First-principles data

HfS2 in space group P-3m1 doped to 3.1×10²⁰ cm⁻³ with V on the Hf sublattice (2.08% of sites), bulk layered crystal, periodic array of neutral dopants, at the undoped r2SCAN+rVV10 lattice, no spin-orbit coupling / r2SCAN on r2SCAN+rVV10 geometries (remark: not checked against measurements) / calculated mean energy of the minority-spin V d level in the gap (above the valence band edge) 1.23 eV / calculated bottom of the minority-spin V d level in the gap (above the valence band edge) 1.17 eV / calculated top of the minority-spin V d level in the gap (above the valence band edge) 1.27 eV / filling of the minority-spin V d level in the gap 0.0 % / share on V of the minority-spin V d level in the gap 74 %